Simulation summary

r2SCAN predicts that SrMg2Zn2Ga2 (R-3m) has a compression modulus of 52 GPa.
r2SCAN predicts that La3Zn2 (I4/mmm, No. 139) has a compression modulus of 38 GPa.